Sr2HfS4 (Pbam); HSE06; length of lattice vector a 7.334 angstrom; length of lattice vector b 11.94 angstrom; cell parameter along the c axis 3.990 angstrom; theoretical density 4.581 g/cc; average nearest-neighbor distance 2.658 angstrom; shortest interatomic distance 2.507 angstrom
Rh2O3(II)-type Al$_{2}$O$_{3}$; r2SCAN; length of lattice vector a 7.018 angstrom; length of lattice vector b 4.798 angstrom; cell parameter along the c axis 4.939 angstrom
trigonal Pt$_{3}$HfSe$_{5}$Te$_{3}$ (P3m1, #156), S-on-Te substitution ($\mathrm{S_{Te}}$) (site 2 of 3), 1 in 9; r2SCAN+D3(BJ); length of lattice vector a 3.806 angstrom; cell parameter along the c axis 22.46 angstrom; average bond length at the dopant site (3 nearest neighbors) 2.516 angstrom; relative change in volume per atom -0.250 %
LaIn2BiTe4 (P2/m), Sn substituting for Bi, 1 in 4; r2SCAN; length of lattice vector a 7.983 angstrom; length of lattice vector b 4.560 angstrom; cell parameter along the c axis 8.193 angstrom; average bond length at the dopant site (6 nearest neighbors) 3.228 angstrom; relative change in volume per atom -1.778 %